At the r2SCAN+rVV10 level, a free-standing (100) slab of cubic (Fm-3m) HfO₂ with 2 cation layers (adsorbate-free, no symmetry breaking allowed) (remark: not checked against measurements; keeps its phase only while its symmetry is held) shows a bond length averaged over cation layer 1 as counted from each of the two surfaces of 2.145 Å.
At the r2SCAN+rVV10 level, a freestanding ZrO₂ membrane with (111) faces and 5 cation layers, derived from the polar oIII polymorph (Pca2_1) (spontaneous polarization along c, positive termination takes up 1 NH₂⁻ and negative termination 1 H⁺, both per 46 Å²) (remark: not checked against measurements) shows an average bond length in cation layer 1 from the positive polar surface of 2.154 Å, an average bond length in cation layer 2 from the positive polar surface of 2.148 Å, an average bond length in cation layer 3 from the positive polar surface of 2.148 Å, an average bond length in cation layer 4 from the positive polar surface of 2.147 Å and an average bond length in cation layer 5 from the positive polar surface of 2.125 Å.
At the r2SCAN+rVV10 level, a vacuum-separated Hf₀.₅Zr₀.₅O₂ (101) slab containing 5 cation planes and constructed from the tetragonal structure (space group P42/nmc) (planes indexed in a 3.6 × 3.6 × 5.2 Å lattice, alternating hafnium and zirconium planes, 2 F replacing oxygen at each of 1 site(s) per 45 Å² per face) (remark: not checked against measurements) shows an average bond length in cation layer 1 from the surface with the higher vacuum level of 2.110 Å, an average bond length in cation layer 2 from the surface with the higher vacuum level of 2.148 Å, an average bond length in cation layer 3 from the surface with the higher vacuum level of 2.151 Å, an average bond length in cation layer 4 from the surface with the higher vacuum level of 2.148 Å and an average bond length in cation layer 5 from the surface with the higher vacuum level of 2.115 Å.